Simulation summary

crystal; space group; system; method; remark; E_surf [J/m²]
(100) KAgSe surface; P4/nmm, tetragonal; d_slab = 4.4 Å; DFT-PBEsol; -; 0.3
HfZrSn; P4/nmm; (001) surface, 7.9 Å film; DFT-PBEsol; -; 1.3
Ti2Ru3Ni2Al3; P4mm; (110) surface, 6.4 Å film; r2SCAN+rVV10; doubtful: it includes the strain energy of another functional's geometry; 2.5
(11-20) Ru2PtNiAl4 surface; R-3m, rhombohedral; d_slab = 6.3 Å; HSE03; doubtful: it includes the strain energy of another functional's geometry; 2.0
(010) Rb2SrSn2Se4 surface; C2/m, monoclinic; d_slab = 6.3 Å; DFT-PBEsol; -; 0.4
HfSe; I41md; (100) surface, 7.0 Å film; r2SCAN+rVV10; -; 1.6
Cu3ZnAl2; Imma; (001) surface, 18.8 Å film; r2SCAN+rVV10; doubtful: it includes the strain energy of another functional's geometry; 1.3
(010) SnSeTe surface; Pnma, orthorhombic; d_slab = 8.1 Å; DFT-PBEsol; -; 0.3
(11-20) Ti4AuC2Sb surface; P-6m2, hexagonal; d_slab = 4.7 Å; DFT (r2SCAN); -; 1.9
(11-20) La2RuSi surface; R3m, rhombohedral; d_slab = 10.4 Å; PET-MAD-S 1.6 (machine-learned potential); -; 1.0
Sc2Co3Ga; P63/mmc; (10-10) surface, 12.9 Å film; PET-OMat-S (machine-learned potential); -; 1.8
BaMn2Bi2; I4/mmm; (100) surface, 4.5 Å film; hybrid DFT (HSE06); "not the ground state; doubtful: it includes the strain energy of another functional's geometry"; 0.6